DFT results

According to r²SCAN, RhPd2Al4 (space group Cmmm) has an absorption cross section per unit volume of a small sphere in water from 400 to 700 nm of 29 μm²/μm³ and an absorption cross section per unit volume of a small sphere in water from 700 to 1350 nm of 6.1 μm²/μm³.